Computed values

Q: What does r2SCAN+rVV10 on rescaled rev-vdW-DF2 geometries give for Si/Ti-terminated TiSi(210) with one Si atom 0.7 Å below the surface replaced by H (axes b < c < a, H sits at the side of the vacancy, whose formation is included) (remark: the same calculation in rev-vdW-DF2 missed its lab check on pure metals)?
A: The E_sub(H_Si), references ½ H2 gas and solid Si is 2.21 eV and the E_segr from a like site at 5.0 Å depth to this site (negative if exothermic) is 0.27 eV.

Q: What does r2SCAN give for an O atom (bonded to 4 Zn; 3.79 Å from the defect) at an O vacancy holding two H (charge 0; as two H on metals; the missing O was bonded to 2 In and 2 Zn; nearest metals Zn at 2.1 Å, Zn at 2.1 Å, In at 2.2 Å, In at 2.8 Å and Zn at 3.2 Å) in a-InZnO (In:Zn = 1:5) (remark: not checked against measurements; a learned potential made the glass; with the core hole its sign may differ)?
A: The initial-state O 1s core-level binding energy shift relative to the O average in the defect-free film is -0.15 eV and the initial-state O 1s core-level shift (CLS) from the same atom's binding energy in the pristine structure is -0.17 eV.

Task: estimate the RPBE result for Sb-doped Σ7 (21-30)[0001] symmetric tilt grain boundary of hcp Ru (one solute atom per 0.61 nm²) (remark: only its sign in r2SCAN was checked against measurements; the host has moments that may be an artifact).
Answer: Rice-Wang change in work of separation per solute atom, solute left in its as-cleaved position (negative if embrittling) -0.97 eV

Task: estimate the r2SCAN result for C_i near SiO2/4H-SiC on the polar (0001) and (0001̄) faces (model 3) (1.5 Å into the 4H-SiC from interface 1, the Si face, (0001), of 4H-SiC against SiO2, bonded to 2 C + 1 Si at charge +2, bonded to 1 C + 3 Si at charge -2) (remark: one site in one model; its depth differs with its charge; the same calculation in HSE06 missed its lab check).
Answer: position of the 0/-1 charge transition level relative to the valence-band maximum of 4H-SiC 2.08 eV